[harmonic transition-state theory on RPBE//rev-vdW-DF2] the reaction Ir(acac)(CO)2* → Ir(acac)(CO)* + CO* on Ir(111) precovered with 5.0 C2H5 per nm², 1.61 nm² cell, acac: acetylacetonate (remark: may be too fast, as any rise to the separated fragments isn't counted; the reactant is unbound in this method, so this means little): log10 k_fwd (s⁻¹) at 200 °C = 10.4, log10 k_fwd (s⁻¹) at 300 °C = 10.9, log10 k_fwd (s⁻¹) at 400 °C = 11.2
[harmonic transition-state theory on RPBE//rev-vdW-DF2] the reaction Al(CH3)(Cp)* → Al(Cp)* + CH3* on Al/Ru-terminated RuAl(110) (remark: an adsorbate's ring lies on the surface, and has nearly left its metal): log10 k_fwd (s⁻¹) at 200 °C = 4.0, log10 k_fwd (s⁻¹) at 300 °C = 5.3, log10 k_fwd (s⁻¹) at 400 °C = 6.3, log10 of the backward rate constant in site⁻¹ s⁻¹ at 300 °C and unit coverages = 11.2
[harmonic transition-state theory on RPBE//rev-vdW-DF2] reaction Rh(MeCp)(chd)* → Rh(MeCp)* + chd* on Rh(211) precovered with 7.3 CO per nm², 1.78 nm² cell, chd: 1,3-cyclohexadiene (remark: the saddle has no imaginary mode on a rigid slab; the layer rearranges into a higher form than its reference, and a lower one may exist; the saddle is mainly another motion than the bond's breaking; may be too fast, as any rise to the separated fragments isn't counted; the reactant is unbound in this method, so this means little): log10 k_fwd (s⁻¹) at 200 °C = -14.0, log10 k_fwd (s⁻¹) at 300 °C = -9.4, log10 k_fwd (s⁻¹) at 400 °C = -6.2
[harmonic transition-state theory on optB88-vdW//rev-vdW-DF2] dissociation of adsorbed PF2 into PF* and F* on Si-terminated Mo5Si3(110) (remark: the same calculation in rev-vdW-DF2 missed its lab check on barriers): log10 k_fwd (s⁻¹) at 200 °C = 4.0, log10 k_fwd (s⁻¹) at 300 °C = 5.5, log10 k_fwd (s⁻¹) at 400 °C = 6.6, log10 of the backward rate constant in site⁻¹ s⁻¹ at 300 °C and unit coverages = 4.0
[harmonic transition-state theory on RPBE//rev-vdW-DF2] reaction Si(CH3)(OC(CH3)(CHC(CH3)(O)))* → acac* + SiCH3* on Pt(111), acac: acetylacetonate: log10 k_fwd (s⁻¹) at 200 °C = 6.9, log10 k_fwd (s⁻¹) at 300 °C = 8.1, log10 k_fwd (s⁻¹) at 400 °C = 9.0, log10 of the backward rate constant in site⁻¹ s⁻¹ at 300 °C and unit coverages = 11.7
[harmonic transition-state theory on rev-vdW-DF2] the reaction SiN(CH3)2* → N(CH3)2* + Si* on Ru/Si-terminated CsCl-type RuSi(110) precovered with 14.4 Si per nm², 0.97 nm² cell (remark: this method missed its lab check on clean surfaces' barriers; the surface itself rearranges): log10 k_fwd (s⁻¹) at 200 °C = 3.9, log10 k_fwd (s⁻¹) at 300 °C = 5.4, log10 k_fwd (s⁻¹) at 400 °C = 6.4
[harmonic transition-state theory on optB88-vdW//rev-vdW-DF2] reaction Al(N(CH3)2)2(dmap)* → Al(N(CH3)2)(dmap)* + N(CH3)2* on Al-terminated NiAl(100), dmap: 1-dimethylamino-2-propoxide (remark: the same calculation in rev-vdW-DF2 missed its lab check on barriers): log10 k_fwd (s⁻¹) at 200 °C = 5.7, log10 k_fwd (s⁻¹) at 300 °C = 6.8, log10 k_fwd (s⁻¹) at 400 °C = 7.6, log10 of the backward rate constant in site⁻¹ s⁻¹ at 300 °C and unit coverages = 3.8, log10 of the fraction of gas-phase collisions with the surface that lead to reaction at 300 °C = 0.0
[harmonic transition-state theory on rev-vdW-DF2] the reaction CH3CH(CH3)OH* → CH3CH(CH2)OH* + H* on Ru(0001) precovered with 3.1 Me-amd per nm², 1.59 nm² cell, Me-amd: N,N'-dimethylacetamidinate (remark: this method missed its lab check on clean surfaces' barriers; the barrier may be too high, as the path starts above the reactants' lowest state; may be too fast, as any rise to the separated fragments isn't counted): log10 k_fwd (s⁻¹) at 200 °C = -1.2, log10 k_fwd (s⁻¹) at 300 °C = 0.8, log10 k_fwd (s⁻¹) at 400 °C = 2.3, decadic logarithm of the reactive sticking coefficient at 300 °C in the absence of blocking by the layer = -11.9
[harmonic transition-state theory on optB88-vdW//rev-vdW-DF2] reaction TiCpCl3* → TiCl3* + (Cp)* on Si-terminated C54-TiSi2(111) precovered with 8.8 Si per nm², slab cell with a surface area of 1.36 nm² (remark: the same calculation in rev-vdW-DF2 missed its lab check on clean surfaces' barriers; may be too fast, as any rise to the separated fragments isn't counted): log10 k_fwd (s⁻¹) at 200 °C = -4.1, log10 k_fwd (s⁻¹) at 300 °C = -1.2, log10 k_fwd (s⁻¹) at 400 °C = 0.8, log10 of the fraction of gas-phase collisions with the surface that lead to reaction at 300 °C = -12.5
[harmonic transition-state theory on r2SCAN+rVV10//rev-vdW-DF2] Ni(CH2CHCH2)* ⟶ Ni* + CH2CHCH2* dissociation on the Al-terminated (10-11) facet of Ni2Al3 (remark: the same calculation in rev-vdW-DF2 missed its lab check on barriers): log10 k_fwd (s⁻¹) at 200 °C = 1.1, log10 k_fwd (s⁻¹) at 300 °C = 3.1, log10 k_fwd (s⁻¹) at 400 °C = 4.6, log10 of the backward rate constant in site⁻¹ s⁻¹ at 300 °C and unit coverages = 6.8
[harmonic transition-state theory on rev-vdW-DF2] Al(C2H5)Br2* → AlBr2* + C2H5* step on Al-terminated D0₂₃ ZrAl3(110) (remark: this method missed its lab check on barriers; the saddle is mainly another motion than the bond's breaking): log10 k_fwd (s⁻¹) at 200 °C = 9.0, log10 k_fwd (s⁻¹) at 300 °C = 9.6, log10 k_fwd (s⁻¹) at 400 °C = 10.0, log10 of the backward rate constant in site⁻¹ s⁻¹ at 300 °C and unit coverages = 11.0, log10 of the fraction of gas-phase collisions with the surface that lead to reaction at 300 °C = 0.0
[harmonic transition-state theory on optB88-vdW//rev-vdW-DF2] reaction Sc(acac)3* → Sc(CH3C(O)CHC(CH2)O)(acac)2* + H* on Sc/Si-terminated ScSi(010) (axes c < a < b), acac: acetylacetonate (remark: the same calculation in rev-vdW-DF2 missed its lab check on barriers): log10 k_fwd (s⁻¹) at 200 °C = 6.6, log10 k_fwd (s⁻¹) at 300 °C = 7.7, log10 k_fwd (s⁻¹) at 400 °C = 8.6, log10 of the backward rate constant in site⁻¹ s⁻¹ at 300 °C and unit coverages = 2.9, log10 of the fraction of gas-phase collisions with the surface that lead to reaction at 300 °C = 0.0
[harmonic transition-state theory on RPBE//rev-vdW-DF2] elementary step *CH2CNH → *CH2CN + *H on the Ni/Si-terminated (010) facet of NiSi in the cell setting with b < a < c: log10 k_fwd (s⁻¹) at 200 °C = 0.2, log10 k_fwd (s⁻¹) at 300 °C = 2.4, log10 k_fwd (s⁻¹) at 400 °C = 4.0, log10 of the backward rate constant in site⁻¹ s⁻¹ at 300 °C and unit coverages = 5.4, log10 of the fraction of gas-phase collisions with the surface that lead to reaction at 300 °C = -0.3
[harmonic transition-state theory on RPBE//rev-vdW-DF2] the reaction AlH(CH3)2I* → Al(CH3)2I* + H* on Al/Cu-terminated θ-CuAl2(101) (remark: a bond is so stretched that an adsorbate may be little more than its pieces; the barrier may be far too high, as the path may not begin at the reactant's lowest pose; the path may not begin at the reactant's pose; no saddle was found on the path): log10 k_fwd (s⁻¹) at 200 °C = 9.7, log10 k_fwd (s⁻¹) at 300 °C = 10.4, log10 k_fwd (s⁻¹) at 400 °C = 10.9
[harmonic transition-state theory on r2SCAN+rVV10//rev-vdW-DF2] the reaction Al(CH3)2Cl* → Al(CH3)2* + Cl* on Al/Ir-terminated IrAl(110) precovered with 3.9 Al per nm², 1.02 nm² cell (remark: the same calculation in rev-vdW-DF2 missed its lab check on clean surfaces' barriers; it may split as it lands; may be too fast, as any rise to the separated fragments isn't counted): log10 k_fwd (s⁻¹) at 200 °C = 8.9, log10 k_fwd (s⁻¹) at 300 °C = 9.7, log10 k_fwd (s⁻¹) at 400 °C = 10.2
[harmonic transition-state theory on rev-vdW-DF2] CH3CH(CH3)OH(ads) → CH3CH(CH2)OH(ads) + H(ads) on Mo(110) at a PhEt precoverage of 1.7 nm⁻², 1.75 nm² cell, PhEt: ethylbenzene (remark: this method missed its lab check on clean surfaces' barriers; the search may have missed a lower arrangement of the layer; may be too fast, as any rise to the separated fragments isn't counted): log10 k_fwd (s⁻¹) at 200 °C = 5.9, log10 k_fwd (s⁻¹) at 300 °C = 7.1, log10 k_fwd (s⁻¹) at 400 °C = 8.0
[harmonic transition-state theory on RPBE//rev-vdW-DF2] the reaction Hf(N(CH3)2)(NH2)(Cp)* + H* → Hf(NH2)(Cp)* + HN(CH3)2* on Hf/N-terminated HfN(100) (remark: the saddle is only one stage's, and another may be higher; DFT didn't follow the whole path): lg(k_f/s⁻¹) at 200 °C, site-normalised, unit coverages = -7.8, lg(k_f/s⁻¹) at 300 °C, site-normalised, unit coverages = -4.1, lg(k_f/s⁻¹) at 400 °C, site-normalised, unit coverages = -1.5, log10 of the backward rate constant in site⁻¹ s⁻¹ at 300 °C and unit coverages = 3.7
[harmonic transition-state theory on optB88-vdW//rev-vdW-DF2] SiCl2F2* → SiCl2F* + F* on Si/Ti-terminated Ti5Si3(0001) (remark: the same calculation in rev-vdW-DF2 missed its lab check on barriers; the program warned about an electronic state; the barrier may be too low, as DFT didn't follow the whole path; it probably has a faster way to split): log10 k_fwd (s⁻¹) at 200 °C = 10.7, log10 k_fwd (s⁻¹) at 300 °C = 11.1, log10 k_fwd (s⁻¹) at 400 °C = 11.3, log10 of the backward rate constant in site⁻¹ s⁻¹ at 300 °C and unit coverages = -1.7, log10 of the fraction of gas-phase collisions with the surface that lead to reaction at 300 °C = 0.0
[harmonic transition-state theory on RPBE//rev-vdW-DF2] reaction Co(acac)2* → Co(acac)* + acac* on Si-terminated CoSi2(111) precovered with 16.1 Si per nm², 1.49 nm² cell, acac: acetylacetonate (remark: the barrier may be too high, as the path starts above the reactants' lowest state; the program warned about an electronic state; may be too fast, as any rise to the separated fragments isn't counted; the reactant is unbound in this method, so this means little): log10 k_fwd (s⁻¹) at 200 °C = 6.0, log10 k_fwd (s⁻¹) at 300 °C = 7.3, log10 k_fwd (s⁻¹) at 400 °C = 8.2
[harmonic transition-state theory on rev-vdW-DF2] the reaction SiH3N(CH3)2* → SiH2N(CH3)2* + H* on Co/Si-terminated CoSi(100) precovered with 13.7 Si per nm², 1.17 nm² cell (remark: this method missed its lab check on clean surfaces' barriers; may be too fast, as any rise to the separated fragments isn't counted): log10 k_fwd (s⁻¹) at 200 °C = 4.9, log10 k_fwd (s⁻¹) at 300 °C = 6.2, log10 k_fwd (s⁻¹) at 400 °C = 7.1, log10 of the fraction of gas-phase collisions with the surface that lead to reaction at 300 °C = -3.9